Computed values

With EAM (force field), we obtain for Ti5TaCo6 (Cmmm) a volume per atom of 14 Å3/atom.